{"compound": "Hg4Cu", "space_group": "I4/mmm", "method": "HSE12", "mean atomic volume [Å³/atom]": 21.5}